LaCuP$_2$ (Fmm2, no. 42) was studied in r2SCAN, where its absorption of a small sphere in water (400 to 700 nm) equals 9.4 μm²/μm³ and its absorption of a small sphere in water (700 to 1350 nm) equals 5.0 μm²/μm³. Within r2SCAN, TaNb$_6$Ir (Pm$\bar{3}$, no. 200) is found to have an absorption of a small sphere in water (400 to 700 nm) of 10 μm²/μm³ and an absorption of a small sphere in water (700 to 1350 nm) of 3.4 μm²/μm³. HfRuAl (P$\bar{6}$2m, no. 189) was studied in r2SCAN, where its absorption of a small sphere in water (400 to 700 nm) equals 11 μm²/μm³ and its absorption of a small sphere in water (700 to 1350 nm) equals 5.8 μm²/μm³. Mn$_{4}$YB (P6/mmm) was studied in r2SCAN, where its absorption of a small sphere in water (400 to 700 nm) equals 16 μm²/μm³ and its absorption of a small sphere in water (700 to 1350 nm) equals 5.6 μm²/μm³. MoFeRh$_2$ (I4/mmm, no. 139) was studied in r2SCAN, where its absorption of a small sphere in water (400 to 700 nm) equals 6.9 μm²/μm³ and its absorption of a small sphere in water (700 to 1350 nm) equals 3.0 μm²/μm³. Within r2SCAN, Zr8NiCu3 (P4/mmm) is found to have an absorption of a small sphere in water (400 to 700 nm) of 14 μm²/μm³ and an absorption of a small sphere in water (700 to 1350 nm) of 4.3 μm²/μm³. La$_3$Ag$_3$Zn$_8$ (Immm, no. 71) was studied in r2SCAN, where its absorption of a small sphere in water (400 to 700 nm) equals 20 μm²/μm³ and its absorption of a small sphere in water (700 to 1350 nm) equals 4.4 μm²/μm³. LaAu$_3$Al$_7$ (R$\bar{3}$c, no. 167) was studied in r2SCAN, where its absorption of a small sphere in water (400 to 700 nm) equals 10 μm²/μm³ and its absorption of a small sphere in water (700 to 1350 nm) equals 3.1 μm²/μm³. Within r2SCAN, Fe$_3$Pt (Cmcm, no. 63) is found to have an absorption of a small sphere in water (400 to 700 nm) of 16 μm²/μm³ and an absorption of a small sphere in water (700 to 1350 nm) of 4.6 μm²/μm³. Within r2SCAN, CsCl-type EuS is found to have an absorption of a small sphere in water (400 to 700 nm) of 4.8 μm²/μm³ and an absorption of a small sphere in water (700 to 1350 nm) of 8.9 μm²/μm³. Within r2SCAN, Sr$_5$Pt$_2$Zn$_5$ (C2/m, no. 12) is found to have an absorption of a small sphere in water (400 to 700 nm) of 33 μm²/μm³ and an absorption of a small sphere in water (700 to 1350 nm) of 6.7 μm²/μm³. La$_4$P$_3$O$_4$ (Amm2, no. 38) was studied in r2SCAN, where its absorption of a small sphere in water (400 to 700 nm) equals 3.3 μm²/μm³ and its absorption of a small sphere in water (700 to 1350 nm) equals 2.5 μm²/μm³. Within r2SCAN, Pd$_2$Pt$_3$Zn$_3$ (Immm, no. 71) is found to have an absorption of a small sphere in water (400 to 700 nm) of 16 μm²/μm³ and an absorption of a small sphere in water (700 to 1350 nm) of 4.2 μm²/μm³. Within r2SCAN, Ti$_2$Rh$_4$Zn$_3$ (P$\bar{3}$m1, no. 164) is found to have an absorption of a small sphere in water (400 to 700 nm) of 10 μm²/μm³ and an absorption of a small sphere in water (700 to 1350 nm) of 4.3 μm²/μm³. YbAgGa2 (Pnma) was studied in r2SCAN, where its absorption of a small sphere in water (400 to 700 nm) equals 11 μm²/μm³ and its absorption of a small sphere in water (700 to 1350 nm) equals 5.0 μm²/μm³. Within r2SCAN, ScPd4Pt (Cmmm) is found to have an absorption of a small sphere in water (400 to 700 nm) of 12 μm²/μm³ and an absorption of a small sphere in water (700 to 1350 nm) of 4.4 μm²/μm³. Within r2SCAN, Ba$_2$AuGa$_3$ (Fmmm, no. 69) is found to have an absorption of a small sphere in water (400 to 700 nm) of 24 μm²/μm³ and an absorption of a small sphere in water (700 to 1350 nm) of 6.2 μm²/μm³. Ti3PN2 (P63/mmc) was studied in r2SCAN, where its absorption of a small sphere in water (400 to 700 nm) equals 24 μm²/μm³ and its absorption of a small sphere in water (700 to 1350 nm) equals 2.8 μm²/μm³. Within r2SCAN+rVV10, LaPdBi (P6$_3$mc, no. 186) is found to have an absorption of a small sphere in water (400 to 700 nm) of 13 μm²/μm³ and an absorption of a small sphere in water (700 to 1350 nm) of 2.0 μm²/μm³. Within r2SCAN, PrPt$_5$ (P6/mmm, no. 191) is found to have an absorption of a small sphere in water (400 to 700 nm) of 13 μm²/μm³ and an absorption of a small sphere in water (700 to 1350 nm) of 4.0 μm²/μm³. Nb$_4$WRh (P2/m, no. 10) was studied in r2SCAN, where its absorption of a small sphere in water (400 to 700 nm) equals 12 μm²/μm³ and its absorption of a small sphere in water (700 to 1350 nm) equals 2.7 μm²/μm³. La$_2$NiP (Cmcm, no. 63) was studied in r2SCAN+rVV10, where its absorption of a small sphere in water (400 to 700 nm) equals 18 μm²/μm³ and its absorption of a small sphere in water (700 to 1350 nm) equals 8.3 μm²/μm³. Within r2SCAN, Mg$_5$Sn$_6$ (C2/m, no. 12) is found to have an absorption of a small sphere in water (400 to 700 nm) of 8.6 μm²/μm³ and an absorption of a small sphere in water (700 to 1350 nm) of 2.5 μm²/μm³. La$_2$Pt$_3$GaGe$_4$ (P$\bar{4}$m2, no. 115) was studied in r2SCAN, where its absorption of a small sphere in water (400 to 700 nm) equals 16 μm²/μm³ and its absorption of a small sphere in water (700 to 1350 nm) equals 6.7 μm²/μm³. Within r2SCAN+rVV10, Sr$_2$AgAu$_4$Sb$_3$ (P$\bar{4}$m2, no. 115) is found to have an absorption of a small sphere in water (400 to 700 nm) of 14 μm²/μm³ and an absorption of a small sphere in water (700 to 1350 nm) of 7.4 μm²/μm³. ScAg6Zn5 (Cmmm) was studied in r2SCAN, where its absorption of a small sphere in water (400 to 700 nm) equals 15 μm²/μm³ and its absorption of a small sphere in water (700 to 1350 nm) equals 3.2 μm²/μm³. HfRh7As2 (I4/mmm) was studied in r2SCAN, where its absorption of a small sphere in water (400 to 700 nm) equals 13 μm²/μm³ and its absorption of a small sphere in water (700 to 1350 nm) equals 4.5 μm²/μm³. Within r2SCAN, HfZrPd$_6$ (P6$_3$/mmc, no. 194) is found to have an absorption of a small sphere in water (400 to 700 nm) of 6.9 μm²/μm³ and an absorption of a small sphere in water (700 to 1350 nm) of 2.1 μm²/μm³. Zr$_2$AuGa$_2$ (P4/mbm, no. 127) was studied in r2SCAN, where its absorption of a small sphere in water (400 to 700 nm) equals 12 μm²/μm³ and its absorption of a small sphere in water (700 to 1350 nm) equals 4.6 μm²/μm³. Ca$_2$Ag$_3$Zn$_4$Al (P$\bar{4}$m2, no. 115) was studied in r2SCAN, where its absorption of a small sphere in water (400 to 700 nm) equals 27 μm²/μm³ and its absorption of a small sphere in water (700 to 1350 nm) equals 2.5 μm²/μm³. Ba2Au3P (Pmm2) was studied in r2SCAN, where its absorption of a small sphere in water (400 to 700 nm) equals 17 μm²/μm³ and its absorption of a small sphere in water (700 to 1350 nm) equals 6.8 μm²/μm³. Sc$_6$Pd$_5$Pt (Immm, no. 71) was studied in r2SCAN, where its absorption of a small sphere in water (400 to 700 nm) equals 32 μm²/μm³ and its absorption of a small sphere in water (700 to 1350 nm) equals 6.1 μm²/μm³.